DFT results

crystal, symmetry, system, functional, remark, effective defect formation energy in the stoichiometric compound at 300 °C [eV], "pair binding energy (Mo on Si's site and Si interstitial, energy cost of separating the pair) [eV]"
tetragonal MoSi2, No. 139, Mo_i defect, RPBE, not checked against measurements; its lowest form is Mo on Si's site plus Si interstitial; may not be converged with the cell's size, 8.25, 1.48